Computed values

crystal  space group  system  functional  theoretical band gap [eV]
SrO4I2  No. 68  -  r2SCAN+D3(BJ)  0.99
ordered Cd0.25Zn0.75Se0.75Te0.25  No. 160  -  r2SCAN  1.31
CoNb  No. 123  -  HSE06  0.00
ordered Zr0.5Ti0.5S2  No. 164  -0.75% biaxial strain in the (0001) plane  HSE06+D3(BJ)  1.02
AuSbSe2  R-3m  -  HSE06  0.00
SrPt3Ga2  P6/mmm  -  HISS  0.00
InGa3As3N  No. 6  +2.4% uniaxial strain along [001]  r2SCAN  0.00
BaGa2PbO6  No. 148  -  HSE06  3.78